First-principles data

LaCO [C2/m]
functional: optPBE-vdW
remark: doubtful
direction-averaged hole mass m_h (harmonic mean): 2.144 m_e

beta-Li3TaO4, uniaxial ε_[001] = +2%, ε_⊥ = 0
functional: PBEsol
remark: doubtful
direction-averaged hole mass m_h (harmonic mean): 1.989 m_e

AcInOTe2 [P4/nmm, No. 129]
functional: MS2
direction-averaged hole mass m_h (harmonic mean): 0.379 m_e

ScGe3O6H3 [R3m, No. 160], under 6 GPa
functional: PBEsol
direction-averaged hole mass m_h (harmonic mean): 3.139 m_e

MgGe2O5 [Cmcm]
functional: r2SCAN
remark: doubtful
direction-averaged hole mass m_h (harmonic mean): 2.106 m_e

SnPt2Se6 [C2/m], +1% uniaxial strain along [010]
functional: r2SCAN+rVV10
direction-averaged hole mass m_h (harmonic mean): 0.459 m_e

C2H6O6 [P2_1/c, No. 14], under 1.5 GPa
functional: r2SCAN+D3(BJ)
remark: doubtful
direction-averaged hole mass m_h (harmonic mean): 1.571 m_e

BaNa2HfSe4 [I-42m, No. 121]
functional: PBEsol
direction-averaged hole mass m_h (harmonic mean): 0.915 m_e

C14H18Ag2Cl4N2 [C2/m, No. 12], +3% biaxial strain parallel to (001)
functional: TASK
remark: doubtful
direction-averaged hole mass m_h (harmonic mean): 9.011 m_e

pseudobrookite-type Sc2TiO5, biaxially strained by +2.4% in the (001) plane, cell otherwise fixed
functional: PBEsol
remark: doubtful
direction-averaged hole mass m_h (harmonic mean): 1.444 m_e

CsMg3ZnSbAs2 [Pmm2, No. 25]
functional: TASK
direction-averaged hole mass m_h (harmonic mean): 0.465 m_e

cubic MgO2
functional: r2SCAN+D4
remark: doubtful
direction-averaged hole mass m_h (harmonic mean): 3.845 m_e